Compound  Symmetry  Case  Method  Remark  Cell volume per atom [Å^3/atom]
Li4OBrI  #107  -  GGA-PBEsol  -  16.4
Cd3ZnO4  P-43m  -  MACE-MPA-0 (machine-learned potential)  -  15.7
Zn3Hg3SeTe5  Pmm2  -  Stillinger-Weber (force field)  -  30.0
D03 Mn3Ga  -  -  r2SCAN-L  not the ground state  12.7
Ti2ZrMoC4  #47  -  GGA-PBEsol  -  10.6
PbBrI  #166  +2% biaxial strain in the (0001) plane  rVV10  -  39.6
Hf4GaSi  #97  -  HSE  -  19.3
SrNi2Si2N  #139  +3% uniaxial strain along [100]  LDA  -  14.1